Computed values

Task: estimate the HSE06+D3 result for a 2D sheet of GaAlSeS (2L, parallel orientation, Se eclipsing Se).
Answer: computed minimum vertical band gap 2.942 eV and bilayer binding energy 0.183 J/m²